At the DFT (r2SCAN) level, cleavage on the (001) plane of TiO2 (I41/amd) (anatase structure, cut between atomic planes 1.58 Å apart, with O outermost on both sides) shows a surface broken bond density Db of 14.0 per nm² and a longitudinal stiffness coefficient C_nnnn along the plane normal n of 210 GPa. At the DFT (r2SCAN) level, cleavage on the (111) plane of BP (F-43m) (cut between atomic planes 1.96 Å apart, with B outermost on one side and P on the other) shows a surface broken bond density Db of 11.2 per nm² and a longitudinal stiffness coefficient C_nnnn along the plane normal n of 433 GPa. At the DFT (r2SCAN) level, cleavage on the (111) plane of CuAu (P4/mmm) (L10 structure, cut between atomic planes 2.23 Å apart, with Cu and Au outermost on both sides) shows a surface broken bond density Db of 46.1 per nm² and a longitudinal stiffness coefficient C_nnnn along the plane normal n of 220 GPa. At the DFT (r2SCAN) level, (11-20) cleavage of TaN (P-62m, #189) (ε-phase, cleavage through a 1.58 Å interlayer gap giving N and Ta terminations on the two halves) shows a surface broken bond density Db of 19.1 per nm² and a longitudinal stiffness coefficient C_nnnn along the plane normal n of 564 GPa. At the DFT (r2SCAN) level, (11-20) cleavage of MoC (P-6m2, #187) (WC structure, interlayer spacing of 1.46 Å at the cut, mixed Mo/C termination on both faces) shows a surface broken bond density Db of 28.1 per nm² and a longitudinal stiffness coefficient C_nnnn along the plane normal n of 651 GPa.